DFT results

Compound & Space group & System & Functional & Remark & Result \\
\hline
Ge$_{1-x}$Sn$_{x}$ (x = 0.633) & Fd$\bar{3}$m & randomly mixed alloy & r2SCAN meta-GGA & - & mixing energy 49.4 meV/atom; interaction parameter 0.213 eV per shared site; density 5.55 g/cm³; volume above Vegard's law 0.3 % \\
Ba$_{x}$Sr$_{1-x}$S$_{3}$ (x = 0.5) & P$\bar{4}$2$_{1}$m & randomly mixed alloy & r²SCAN+rVV10 & - & mixing energy 4.2 meV/atom; interaction parameter 0.067 eV per shared site; density 3.71 g/cm³; volume above Vegard's law 0.3 % \\
Zn$_{x}$Mg$_{1-x}$V$_{2}$O$_{4}$ (x = 0.75) & I4$_{1}$/a & randomly mixed alloy & r²SCAN+U & - & mixing energy -0.3 meV/atom; interaction parameter -0.012 eV per shared site; net spin moment 0.00 μB/atom; density 4.93 g/cm³; volume above Vegard's law 0.0 % \\
SnSe$_{1-x}$Te$_{x}$ (x = 0.5) & Pnma & randomly mixed alloy & r²SCAN+rVV10 & - & mixing energy 11.5 meV/atom; interaction parameter 0.092 eV per shared site; density 6.17 g/cm³; volume above Vegard's law 0.8 % \\
AgAl(Te$_{1-x}$S$_{x}$)$_{2}$ (x = 0.104) & I$\bar{4}$2d & randomly mixed alloy & r²SCAN+rVV10 & - & mixing energy 13.7 meV/atom; interaction parameter 0.293 eV per shared site; density 5.28 g/cm³; volume above Vegard's law -0.1 % \\
(Nb$_{x}$Mo$_{1-x}$)$_{2}$O$_{5}$ (x = 0.625) & C2/c & randomly mixed alloy & r2SCAN meta-GGA & - & mixing energy 19.9 meV/atom; interaction parameter 0.296 eV per shared site; net spin moment 0.11 μB/atom; density 5.35 g/cm³; volume above Vegard's law 0.2 % \\
PdSi$_{1-x}$Sn$_{x}$ (x = 0.25) & Pnma & randomly mixed alloy & r2SCAN meta-GGA & - & mixing energy 41.1 meV/atom; interaction parameter 0.439 eV per shared site; density 8.17 g/cm³; volume above Vegard's law 0.7 % \\
Ta$_{x}$W$_{1-x}$Se$_{2}$ (x = 0.75) & P6$_{3}$/mmc & randomly mixed alloy & r²SCAN+rVV10 & - & mixing energy 8.4 meV/atom; interaction parameter 0.134 eV per shared site; density 8.58 g/cm³; volume above Vegard's law -0.5 % \\
Ba$_{2}$LaNb$_{0.25}$Bi$_{0.75}$O$_{6}$ & C2/m & randomly mixed alloy & r2SCAN meta-GGA & - & mixing energy 0.7 meV/atom; interaction parameter 0.040 eV per shared site; density 6.80 g/cm³; volume above Vegard's law 0.0 % \\
BaRuCrAs$_{2}$ & I4/mmm & randomly mixed alloy & r2SCAN meta-GGA & - & mixing energy 45.9 meV/atom; interaction parameter 0.459 eV per shared site; density 6.62 g/cm³; volume above Vegard's law 0.1 % \\
Cu$_{x}$Ag$_{1-x}$GaTe$_{2}$ (x = 0.25) & I$\bar{4}$2d & randomly mixed alloy & r²SCAN+rVV10 & - & mixing energy 4.5 meV/atom; interaction parameter 0.096 eV per shared site; density 5.98 g/cm³; volume above Vegard's law 0.0 % \\
La$_{2}$Cu$_{0.25}$Pd$_{0.75}$O$_{4}$ & I4/mmm & randomly mixed alloy & r2SCAN meta-GGA & - & mixing energy -11.4 meV/atom; interaction parameter -0.424 eV per shared site; net spin moment 0.00 μB/atom; density 6.96 g/cm³; volume above Vegard's law 1.2 % \\
Bi1.5Tb0.5S3 & Pnma & random alloy & r²SCAN+rVV10 & - & mixing energy 18.2 meV/atom; interaction parameter 0.243 eV per shared site; density 6.79 g/cm³; volume above Vegard's law -1.0 % \\
Lu0.375Gd0.625TaO4 & P2/c & random alloy & r2SCAN meta-GGA & - & mixing energy 2.8 meV/atom; interaction parameter 0.072 eV per shared site; density 9.16 g/cm³; volume above Vegard's law 0.0 % \\
Hg$_{x}$Pb$_{1-x}$Te (x = 0.636) & Cm & randomly mixed alloy & r²SCAN+rVV10 & The cell didn't keep the structure that is given, since its atoms moved up to 2.8 Å from their sites and it was strained by 33%, so its values are those of a distorted form; The semilocal gap was 0.11 eV narrower at other k-points than at the end members' valleys, so the gap is too wide by about that & mixing energy -32.9 meV/atom; interaction parameter -0.284 eV per shared site; density 8.11 g/cm³; volume above Vegard's law -2.3 % \\
RhIn$_{1-x}$Mn$_{x}$ (x = 0.25) & Pm$\bar{3}$m & randomly mixed alloy & r2SCAN meta-GGA & - & mixing energy -33.8 meV/atom; interaction parameter -0.360 eV per shared site; density 10.6 g/cm³; volume above Vegard's law 0.5 % \\
Zn$_{x}$Cu$_{1-x}$WO$_{4}$ (x = 0.875) & P2/c & randomly mixed alloy & r2SCAN meta-GGA & - & mixing energy 2.8 meV/atom; interaction parameter 0.156 eV per shared site; net spin moment 0.00 μB/atom; density 7.91 g/cm³; volume above Vegard's law -0.3 % \\
MgTe$_{1-x}$Se$_{x}$ (x = 0.511) & F$\bar{4}$3m & randomly mixed alloy & r²SCAN+rVV10 & - & mixing energy 15.6 meV/atom; interaction parameter 0.125 eV per shared site; density 3.59 g/cm³; volume above Vegard's law -0.3 % \\
Mo$_{x}$W$_{1-x}$Se$_{2}$ (x = 0.639) & P6$_{3}$/mmc & randomly mixed alloy & r²SCAN+rVV10 & - & mixing energy -1.1 meV/atom; interaction parameter -0.014 eV per shared site; density 7.65 g/cm³; volume above Vegard's law 0.0 % \\
ScNb$_{x}$Ta$_{1-x}$O$_{4}$ (x = 0.75) & P2/c & randomly mixed alloy & r2SCAN meta-GGA & - & mixing energy 0.0 meV/atom; interaction parameter -0.001 eV per shared site; density 5.32 g/cm³; volume above Vegard's law 0.0 % \\
Hf$_{x}$V$_{1-x}$O$_{2}$ (x = 0.938) & P2$_{1}$/c & randomly mixed alloy & r2SCAN meta-GGA & - & mixing energy 12.9 meV/atom; interaction parameter 0.658 eV per shared site; net spin moment 0.02 μB/atom; density 9.82 g/cm³; volume above Vegard's law 0.4 % \\
Co(Sn$_{1-x}$Ta$_{x}$)$_{2}$ (x = 0.25) & I4/mcm & randomly mixed alloy & r2SCAN meta-GGA & - & mixing energy 70.1 meV/atom; interaction parameter 0.561 eV per shared site; density 10.52 g/cm³; volume above Vegard's law -1.0 % \\
Cu$_{2}$ZnSi$_{0.25}$Ge$_{0.75}$S$_{4}$ & Pmn2$_{1}$ & randomly mixed alloy & r2SCAN meta-GGA & - & mixing energy 0.6 meV/atom; interaction parameter 0.027 eV per shared site; density 4.32 g/cm³; volume above Vegard's law 0.0 % \\
ZnSi(As$_{1-x}$P$_{x}$)$_{2}$ (x = 0.25) & I$\bar{4}$2d & randomly mixed alloy & r2SCAN meta-GGA & - & mixing energy 5.2 meV/atom; interaction parameter 0.055 eV per shared site; density 4.42 g/cm³; volume above Vegard's law -0.1 % \\
Ti$_{2}$AlC$_{0.75}$N$_{0.25}$ & P6$_{3}$/mmc & randomly mixed alloy & r2SCAN meta-GGA & - & mixing energy -9.1 meV/atom; interaction parameter -0.195 eV per shared site; density 4.11 g/cm³; volume above Vegard's law 0.0 % \\
Sr0.65Ca0.35WO4 & I41/a & random alloy & r2SCAN meta-GGA & - & mixing energy 5.4 meV/atom; interaction parameter 0.143 eV per shared site; density 6.27 g/cm³; volume above Vegard's law 0.1 % \\
Zn$_{x}$Pb$_{1-x}$Se (x = 0.857) & F$\bar{4}$3m & randomly mixed alloy & r2SCAN meta-GGA & The cell didn't keep the structure that is given, since its atoms moved up to 1.3 Å from their sites, so its values are those of a distorted form & mixing energy 39.2 meV/atom; interaction parameter 0.640 eV per shared site; density 5.62 g/cm³; volume above Vegard's law -1.9 % \\
RhAl0.233In0.767 & Pm-3m & random alloy & r2SCAN meta-GGA & - & mixing energy 41.1 meV/atom; interaction parameter 0.460 eV per shared site; density 10.4 g/cm³; volume above Vegard's law 0.8 % \\
CuIn$_{x}$Sc$_{1-x}$O$_{2}$ (x = 0.733) & R$\bar{3}$m & randomly mixed alloy & r2SCAN meta-GGA & - & mixing energy 11.8 meV/atom; interaction parameter 0.242 eV per shared site; density 5.92 g/cm³; volume above Vegard's law 0.2 % \\
Sr$_{2}$V$_{0.625}$Sn$_{0.375}$O$_{4}$ & I4/mmm & randomly mixed alloy & r²SCAN+U & - & mixing energy 7.3 meV/atom; interaction parameter 0.219 eV per shared site; net spin moment 0.00 μB/atom; density 5.38 g/cm³; volume above Vegard's law 0.1 % \\
(Ga$_{x}$Al$_{1-x}$)$_{2}$O$_{3}$ (x = 0.896) & C2/m & randomly mixed alloy & r2SCAN meta-GGA & - & mixing energy 1.5 meV/atom; interaction parameter 0.040 eV per shared site; density 5.71 g/cm³; volume above Vegard's law 0.0 % \\
Mo$_{x}$W$_{1-x}$Se$_{2}$ (x = 0.361) & P6$_{3}$/mmc & randomly mixed alloy & r²SCAN+rVV10 & - & mixing energy -1.1 meV/atom; interaction parameter -0.014 eV per shared site; density 8.31 g/cm³; volume above Vegard's law 0.0 % \\